DFT results

Formula	Symmetry	Theory	K_0 [GPa]
InTb2Ge2	P4/mbm	r2SCAN meta-GGA	74